First-principles data

According to r²SCAN+U, TiV₉O₂₅ [P-1, triclinic] (remark: the magnetic order is undecided) has a maximum atomic magnetic moment μ_max of 0.72 μ_B.
At the DFT-r2SCAN level, CeTi14Sn4TcO40 [P1] shows a maximum atomic magnetic moment μ_max of 1.69 μ_B, a Js of 0.00 T and a lowest energy among non-FM spin configurations, referenced to FM of -4 meV per magnetic atom.